DFT results

r2SCAN with the gap of HSE06, with independent particles predicts that AgLaO6Ti2 (R32) has an extinction coefficient k of the film at 248 nm of 0.91 and a film n at 248 nm of 2.78.